DFT results

HSE06 run on monoclinic zirconium dioxide, complex of Ge substituting for Zr and F substituting for O, charge 0, spin 1/2, on the O site with 3 Zr at a mean 2.09 Å, about C1 symmetry, nucleus: O with 1 Ge at 1.92 Å and 2 Zr at 2.09 to 2.11 Å, 1.92 Å from the atom with the most spin (remark: this charge is never the stable one) finished: oxygen-17 hyperfine interaction tensor eigenvalue closest to zero = -24.0 MHz, intermediate-magnitude principal value of the ¹⁷O hyperfine tensor = -24.1 MHz, ¹⁷O HFC principal value Aii (greatest in magnitude) = -63.2 MHz, core spin-polarisation contribution to A_iso(¹⁷O) = 10.5 MHz
HSE06 run on polar orthorhombic hafnia (Pca2_1, #29), complex of Ti substituting for Hf and F substituting for O, charge +2, spin 1/2, on the O site with 3 Hf at a mean 2.10 Å, about C1 symmetry, nucleus: O with 3 Hf at 2.01 to 2.20 Å, 4.98 Å from the atom with the most spin (remark: the electron may be partly the host's own) finished: oxygen-17 hyperfine interaction tensor eigenvalue closest to zero = -0.12 MHz, intermediate-magnitude principal value of the ¹⁷O hyperfine tensor = -0.17 MHz, ¹⁷O HFC principal value Aii (greatest in magnitude) = -8.36 MHz, core spin-polarisation contribution to A_iso(¹⁷O) = 2.19 MHz
HSE06 run on rutile GeO2 (P42/mnm), Ni on Ge's site, charge -1, spin 1/2, about D2h symmetry, nucleus: O with 3 Ge at 1.86 to 1.89 Å, 4.38 Å from the atom with the most spin, mean of 2 alike finished: oxygen-17 hyperfine interaction tensor eigenvalue closest to zero = -8.02 MHz, intermediate-magnitude principal value of the ¹⁷O hyperfine tensor = -8.06 MHz, ¹⁷O HFC principal value Aii (greatest in magnitude) = -11.4 MHz, core spin-polarisation contribution to A_iso(¹⁷O) = 0.63 MHz
HSE06 run on rutile SnO2 (P42/mnm), Ta on Sn's site next to Zn on Sn's site, charge 0, spin 1/2, about Cs symmetry, nucleus: O with 2 Sn at 2.14 to 2.17 Å and 1 Zn at 2.27 Å, with the most spin finished: oxygen-17 hyperfine interaction tensor eigenvalue closest to zero = 81.2 MHz, intermediate-magnitude principal value of the ¹⁷O hyperfine tensor = 83.4 MHz, ¹⁷O HFC principal value Aii (greatest in magnitude) = -318 MHz, core spin-polarisation contribution to A_iso(¹⁷O) = 115 MHz
HSE06 run on ordered Hf0.5Zr0.5O2 (Pc, #7), complex of an O monovacancy and W substituting for Hf, polar orthorhombic phase, Hf and Zr in alternate (001) planes, charge +3, spin 1/2, on the O site with 2 Hf and 2 Zr at a mean 2.19 Å, about C1 symmetry, nucleus: O with 1 W at 1.98 Å and 2 Zr at 2.08 to 2.21 Å, 1.98 Å from the atom with the most spin finished: oxygen-17 hyperfine interaction tensor eigenvalue closest to zero = 5.18 MHz, intermediate-magnitude principal value of the ¹⁷O hyperfine tensor = 6.79 MHz, ¹⁷O HFC principal value Aii (greatest in magnitude) = -19.7 MHz, core spin-polarisation contribution to A_iso(¹⁷O) = 5.02 MHz
HSE06 run on alpha-aluminum oxide, complex of Si substituting for Al and Ga substituting for Al, charge 0, spin 1/2, about C3 symmetry, nucleus: O with 1 Si at 1.81 Å and 2 Al at 1.83 to 1.88 Å, 2.36 Å from the atom with the most spin, mean of 3 alike (remark: this charge is never the stable one) finished: oxygen-17 hyperfine interaction tensor eigenvalue closest to zero = -40.6 MHz, intermediate-magnitude principal value of the ¹⁷O hyperfine tensor = -40.7 MHz, ¹⁷O HFC principal value Aii (greatest in magnitude) = -55.8 MHz, core spin-polarisation contribution to A_iso(¹⁷O) = 3.24 MHz
HSE06 run on anatase TiO2 (I41/amd), Cr on Ti's site, charge +2, spin 1, about Cs symmetry, nucleus: O with 3 Ti at 1.92 to 1.99 Å, 4.35 Å from the atom with the most spin, mean of 2 alike (remark: a lower, rearranged state exists; the ground state is unsure) finished: oxygen-17 hyperfine interaction tensor eigenvalue closest to zero = -0.72 MHz, intermediate-magnitude principal value of the ¹⁷O hyperfine tensor = -0.79 MHz, ¹⁷O HFC principal value Aii (greatest in magnitude) = -8.27 MHz, core spin-polarisation contribution to A_iso(¹⁷O) = 1.99 MHz
HSE06 run on MgO (Fm-3m), Cr on Mg's site, charge +1, spin 3/2, about Oh symmetry, nucleus: O with 1 Cr at 2.02 Å and 5 Mg at 2.12 to 2.21 Å, 2.02 Å from the atom with the most spin, mean of 6 alike finished: oxygen-17 hyperfine interaction tensor eigenvalue closest to zero = -0.45 MHz, intermediate-magnitude principal value of the ¹⁷O hyperfine tensor = -0.45 MHz, ¹⁷O HFC principal value Aii (greatest in magnitude) = 4.35 MHz, core spin-polarisation contribution to A_iso(¹⁷O) = 0.38 MHz
HSE06 run on beta-Ga2O3 (C2/m), Fe on Ga's site next to S on O's site, charge +2, spin 5/2, on the O site with 3 Ga at a mean 1.91 Å and the Ga site with 6 O at a mean 2.00 Å, about C1 symmetry, nucleus: O with 3 Ga at 1.88 to 2.11 Å and 1 Fe at 1.95 Å, 1.95 Å from the atom with the most spin finished: oxygen-17 hyperfine interaction tensor eigenvalue closest to zero = -7.73 MHz, intermediate-magnitude principal value of the ¹⁷O hyperfine tensor = -8.32 MHz, ¹⁷O HFC principal value Aii (greatest in magnitude) = -18.8 MHz, core spin-polarisation contribution to A_iso(¹⁷O) = 3.81 MHz
HSE06 run on low quartz (silica), complex of S substituting for O and C substituting for Si, charge +1, spin 1/2, about C1 symmetry, nucleus: O with 2 Si at 1.61 Å, 3.29 Å from the atom with the most spin finished: oxygen-17 hyperfine interaction tensor eigenvalue closest to zero = -4.94 MHz, intermediate-magnitude principal value of the ¹⁷O hyperfine tensor = -4.98 MHz, ¹⁷O HFC principal value Aii (greatest in magnitude) = -10.3 MHz, core spin-polarisation contribution to A_iso(¹⁷O) = 1.17 MHz